When cadmium substituting for thallium in TlLi3 [Fm-3m] (1 in 8) is calculated with MS1 (remark: doubtful: it includes the strain energy of another functional's geometry), the substitution energy E_sub is 0.3 eV.
When titanium substituting for magnesium (site 2 of 2) in V2Mg3O8 [Cmce] (1 in 6) is calculated with r²SCAN, the substitution energy E_sub is 0.1 eV.
When nickel substituting for lithium in ZrBa2Li2S5 [C2/m] (1 in 6) is calculated with GGA-PBEsol, the substitution energy E_sub is 2.0 eV.
When mercury substituting for gallium (site 2 of 3) in AlGaO3 [Cm] (1 in 9) is calculated with r²SCAN, the substitution energy E_sub is 5.5 eV.
We ran r²SCAN on oxygen substituting for nitrogen in ZnTi3N [P63/mmc] (1 in 6) and found that its substitution energy E_sub is -1.7 eV.
When Li substituting for V in α-V2O5 [Pmmn] (1 in 8) is calculated with GGA-PBEsol, the substitution energy E_sub is 6.1 eV.
When cadmium substituting for chromium in CrRb2H5 [P4/mmm] (1 in 4) is calculated with LDA (remark: not the ground state), the substitution energy E_sub is 0.6 eV.
When bromine substituting for iodine (site 1 of 2) in YRb2CsI6 [R3] (1 in 18) is calculated with PET-OMat-S (machine-learned potential), the substitution energy E_sub is -0.6 eV.
When tantalum substituting for molybdenum (site 4 of 4) in Mo4Ge3Si5 [P4mm] (1 in 16) is calculated with HSE, the substitution energy E_sub is 0.4 eV.
We ran PET-MAD-S 1.6 (machine-learned potential) on magnesium substituting for titanium in Ti2C [I41/amd] (1 in 16) and found that its substitution energy E_sub is 1.8 eV.
We ran GGA-PBEsol on scandium substituting for zirconium in rock salt ZrC [Fm-3m] (1 in 16) and found that its substitution energy E_sub is 1.0 eV.
We ran optB88-vdW on bismuth substituting for selenium in Ag2BaSiSe2Te2 [C2] (1 in 8) (remark: doubtful: it includes the strain energy of another functional's geometry) and found that its substitution energy E_sub is 2.1 eV.
When lead substituting for silicon in Mn5Si3-type Y5Si3 (1 in 12) is calculated with LDA, the substitution energy E_sub is 0.3 eV.
We ran GGA-PBEsol on I substituting for Se (next to 3 Mg and 1 Zn) in MgZn5S4Se2 [P3m1] (1 in 6) and found that its substitution energy E_sub is 1.9 eV.
When lutetium substituting for palladium in δ-Al3Pd2 (1 in 12) is calculated with PET-OMAD-S (machine-learned potential), the substitution energy E_sub is 3.6 eV.
We ran r2SCAN+rVV10+SOC on silicon substituting for aluminum in Al4Ag [C2/m] (1 in 24) and found that its substitution energy E_sub is 0.7 eV.
We ran LAK on germanium substituting for selenium in 1T-SnSe2 [P-3m1] (1 in 18) (remark: doubtful: it includes the strain energy of another functional's geometry) and found that its substitution energy E_sub is 3.2 eV.
When sodium substituting for lead (next to 1 S and 5 Te) in Pb6STe5 [P-1] (1 in 12) is calculated with HSE (remark: doubtful: it includes the strain energy of another functional's geometry), the substitution energy E_sub is -0.3 eV.
When lithium substituting for sodium (site 1 of 2) in LaNa2KCl6 [R3] (1 in 6) is calculated with GGA-PBEsol, the substitution energy E_sub is 0.1 eV.
We ran GGA-PBEsol on sodium substituting for titanium in L12 Al3Ti (1 in 8) and found that its substitution energy E_sub is 1.9 eV.
When tin substituting for bismuth (site 1 of 2) in rhombohedral BiBaO3 (1 in 6) is calculated with OFR2 (remark: doubtful: it includes the strain energy of another functional's geometry), the substitution energy E_sub is -1.8 eV.
When lithium substituting for gold in GaAu2Ba5 [Fmmm] (1 in 8) is calculated with PET-OMat-S (machine-learned potential), the substitution energy E_sub is 1.6 eV.
When Nb substituting for Ta in ZrTaIr2Si2 [P21/m] (1 in 4) is calculated with HSE (remark: doubtful: it includes the strain energy of another functional's geometry), the substitution energy E_sub is -0.2 eV.
We ran GGA-PBEsol on germanium substituting for gallium in Ga2TiF8 [C2/m] (1 in 6) and found that its substitution energy E_sub is 1.6 eV.